DFT results

- Ir2FeCr in Pmmm: DFT (PBEsol) (remark: doubtful: it relaxed to a cell whose proportions differ from the given one's by over 8%) magnetic moment 0.49 Bohr magnetons per atom